InO7Si2Y in #5 by PBE (remark: doubtful: it includes the strain energy of another functional's geometry) => energy of mixing ΔE_mix (reference states: Y2Si2O7 and In2Si2O7, both in space group C2/m) 5.639 meV per atom